wurtzite-stannite Cu2HgGeS4 in Pmn21 by HSE → calculated bandgap 1.24 eV [lab value: band gap = 1.6 eV (high-temperature orthorhombic)]
Ti₂FeIn, film with its surfaces parallel to the (110) planes, ~8 Å thick, indexed on the ordered crystal's axes, outermost In replaced by Al by GGA-PBEsol → calculated bandgap 0.00 eV
Li₂YO₆I in No. 148, (112̄0) face, t_film = 5.1 Å by HISS → calculated bandgap 3.76 eV
Ta₂MnOs in No. 123 by PBEsol+DMFT → calculated bandgap 0.00 eV
Hf₄AuGeN₂ in No. 187 by HSE → calculated bandgap 0.00 eV
Co₂NiAl in No. 119, (100) face, t_film = 9.1 Å by r²SCAN → calculated bandgap 0.00 eV
Cd₄S₃Se in No. 47 by HSE03 → calculated bandgap 0.60 eV
ZrWMoS₆ in No. 8 by r²SCAN+D3(BJ) → calculated bandgap 0.18 eV
La2ZnAs4 in P-4m2 by GGA-PBEsol → calculated bandgap 0.00 eV
VMo₃Ga₂C₂ in No. 156 by HSE → calculated bandgap 0.00 eV
ScPt₅Zn₄ in No. 123, (110) face, t_film = 4.1 Å by r²SCAN → calculated bandgap 0.00 eV
Fe₇GaAl₄ in No. 164 by HISS → calculated bandgap 0.00 eV
NbFeIrAl in No. 216, (110) face, t_film = 4.3 Å by HSE → calculated bandgap 0.00 eV
brookite TiO₂, (010) face, t_film = 4.6 Å by HSE → calculated bandgap 5.00 eV [lab value: bulk TiO2 (brookite, Pbca): band gap = 3.2 eV (direct)]
perovskite ZnGeO₃ in No. 62, (001) face, t_film = 10.0 Å by HSEsol → calculated bandgap 3.09 eV
Zn2Al3 in P-3m1, (0001) surface, 11.5 Å film by r²SCAN → calculated bandgap 0.00 eV
W3MoC4 in P-6m2, (11-20) surface, 5.8 Å film by GGA-PBEsol → calculated bandgap 0.00 eV
Sc₅In₄Ga in No. 123 by MS1 → calculated bandgap 0.00 eV
Rb₃AuSn₄ in No. 59, (100) face, t_film = 10.6 Å by r²SCAN+D3(BJ) → calculated bandgap 0.16 eV
Nb₂WSi₂ in No. 127 by HSE12s → calculated bandgap 0.00 eV
Mg₂CdHf₃N₆ in No. 157 by LDA (VWN) → calculated bandgap 2.23 eV
zinc-blende BePo, (110) face, t_film = 8.2 Å by HISS+SOC → calculated bandgap 1.84 eV
Rh2Pd3, (0001) film, about 11 Å thick ({111} on the underlying cubic axes), with Co for the outermost Rh by HISS → calculated bandgap 0.00 eV
Ba₃MnSb₂O₆ in No. 164, (101̄0) face, t_film = 5.0 Å by HSE → calculated bandgap 0.00 eV
BiAlTe3 in P21/m by HSE → calculated bandgap 0.57 eV
ScBiSb₂S₆ in No. 8 by EV93 → calculated bandgap 0.96 eV
LiBeAs in No. 186, (112̄0) face, t_film = 5.8 Å by HSE → calculated bandgap 1.13 eV
PdIn₃ in No. 63 by SCAN → calculated bandgap 0.00 eV
In2AlAs3 in P-3m1, (10-10) surface, 16.9 Å film by HSE → calculated bandgap 0.00 eV
Be₂Zr in No. 65 by optB86b-vdW → calculated bandgap 0.00 eV
V3Mo in Cmcm, (110) surface, 4.9 Å film by HSE → calculated bandgap 0.00 eV
PtPdGe₂ in No. 31 by r²SCAN → calculated bandgap 0.00 eV